DFT results

PBEsol run on LaPdMnGe2 in #119, (100) facet, t_film = 6.4 Å finished: average distance from each atom to its closest neighbor = 2.582 angstrom, slab thickness d between the centres of the outermost atoms = 4.420 angstrom, minimum nearest-neighbour distance = 2.407 angstrom
HSE06 run on ScAgGa in P-62m, (10-10) surface, 6.4 Å film finished: density of states N(E) averaged over approximately EF ± 0.2 eV = 0.667 states/eV per atom
HSE06 run on Fe5O8, (110) thin film, thickness ≈ 10 Å, Se substituted for the outermost O (remark: doubtful) finished: calculated energy band gap = 0.40 eV
HISS+SOC run on RbC in #62, (010) facet, t_film = 4.7 Å finished: calculated lowest direct bandgap = 3.586 eV
PET-OMat-S (machine-learned potential) run on Ti10Ge3Si3 in P-62m, Ga substituting for Si, 1 in 6 finished: substitution energy E_sub = 0.96 eV
r2SCAN run on IrSb in #194, (11-20) facet, t_film = 12.0 Å finished: average distance from each atom to its closest neighbor = 2.633 angstrom, slab thickness d between the centres of the outermost atoms = 10.36 angstrom, minimum nearest-neighbour distance = 2.547 angstrom
HISS run on Ba2Sr3Ga5Sn in #187, neutral Ga vacancy (3-fold site), simulation box of 33 atoms finished: density of states N(E) averaged over approximately EF ± 0.4 eV = 0.192 states/eV per atom
PBEsol run on TiPdGe in #189, substitutional Hf on the Ti site, doped with 16.7% hafnium finished: density of states N(E) averaged over approximately EF ± 0.4 eV = 0.597 states/eV per atom
r2SCAN+D3(BJ) run on BaTiV2O8 in #164, (10-10) facet, t_film = 14.3 Å finished: calculated energy band gap = 2.53 eV
PBEsol run on PtCuAl in P-3m1, (11-20) surface, 8.5 Å film finished: surface energy = 1.56 J m-2
PBEsol run on ZrNiCuZn in #216, neutral Cu vacancy, relative to the pure elements, supercell of 32 atoms finished: defect formation enthalpy ΔHf = 0.34 eV
PBEsol+SOC run on PrSF in P4/nmm, (100) surface, 3.9 Å film finished: magnetization M = 0.65 Bohr magnetons per atom